Simulation summary

trigonal SrHfV2O8 (space group P-3m1, trigonal) was studied in r2SCAN+D3(BJ), where its theoretical electronic band gap equals 3.55 eV.
rhombohedral ScAs3S6 (space group R3m, rhombohedral) (in the ScAs3Se6 lattice) was studied in TASK, where its theoretical electronic band gap equals 1.03 eV.
Within DD-RSH-CAM+SOC, tetragonal Y2Pd2O5 (space group P42/m, tetragonal) is found to have a theoretical electronic band gap of 4.00 eV.
Within HISS+SOC, rhombohedral Al5P2AsSb2 (space group R3m, rhombohedral) ((0001) biaxial strain, ε_∥ = -3%, ε_⊥ = 0) is found to have a theoretical electronic band gap of 0.49 eV.